First-principles data

Calculations on AlCuNb (P6$_3$/mmc) with DFT (PBEsol) yield an E$_f$ of -0.18 eV/atom.
Calculations on In₂AlGaN₃P (No. 8) with PET-MAD-S 1.6 (machine-learned potential) yield an E$_f$ of -0.39 eV/atom.
With AM05, we obtain for Cu$_2$SiSe$_3$ (Cc) an E$_f$ of -0.18 eV/atom.
With PBEsol+D3(BJ), we obtain for AgNO$_3$ (R$\bar{3}$c) an E$_f$ of -0.38 eV/atom. Measurements on AgNO3 (Pbca) find a formation enthalpy of -124.4 kJ/mol (298 K).
Calculations on La$_4$O (Pm$\bar{3}$m) with MACE-MPA-0 (machine-learned potential) yield an E$_f$ of -1.18 eV/atom.
Calculations on AuCs$_2$F (Cmcm) with DFT (PBEsol) yield an E$_f$ of -1.40 eV/atom.
Calculations on ZnPd$_2$Zr (I4/mmm) with r2SCAN+SOC yield an E$_f$ of -0.69 eV/atom.
Calculations on GaIn$_4$P$_2$Sb$_3$ (R3m) with DFT (LDA) (remark: doubtful: it includes the strain energy of another functional's geometry) yield an E$_f$ of -0.09 eV/atom.
Calculations on FeNi3S4 (P-43m) with r2SCAN+rVV10 (remark: doubtful) yield an E$_f$ of -0.51 eV/atom.
With DFT (LDA), we obtain for Ca$_2$N$_2$F (C2/c) (remark: doubtful: it includes the strain energy of another functional's geometry) an E$_f$ of -1.96 eV/atom.
Calculations on CdRbAs (P4/nmm) with DFT (LDA) (remark: doubtful: it includes the strain energy of another functional's geometry) yield an E$_f$ of -0.47 eV/atom.
With DFT (LDA), we obtain for Y$_2$Ge$_2$O$_7$ (C2/m) an E$_f$ of -2.93 eV/atom.
Calculations on Ga5AlSb6 (P31m) with DFT (LDA) (remark: doubtful: it includes the strain energy of another functional's geometry) yield an E$_f$ of -0.12 eV/atom.
Calculations on Al$_2$Ga$_3$P$_3$N$_2$ (R3m) with hybrid DFT (HSE06) (remark: doubtful: it includes the strain energy of another functional's geometry) yield an E$_f$ of -0.40 eV/atom.
With PET-MAD-S 1.6 (machine-learned potential), we obtain for BaCaAu2Bi2 (P-3m1) an E$_f$ of -0.85 eV/atom.
With DFT (r2SCAN), we obtain for YCaAgF$_6$ (P3) an E$_f$ of -3.68 eV/atom.